First-principles data

Task: estimate the LDA result for trigonal niobium copper phosphide NbCu₂P₂ (P3̄m1, No. 164).
Answer: total magnetic moment per atom 0.00 μB/atom

Task: estimate the PBE result for cubic iridium antimonide Ir₂Sb (Fd3̄m, No. 227).
Answer: total magnetic moment per atom 0.00 μB/atom

Task: estimate the r2SCAN+rVV10 result for PbInF7 (P21/c).
Answer: total magnetic moment per atom 0.00 μB/atom

Q: What does r2SCAN give for NdNi2Sb2 (Pnma) (remark: 4f moments left out)?
A: The total magnetic moment per atom is 0.00 μB/atom.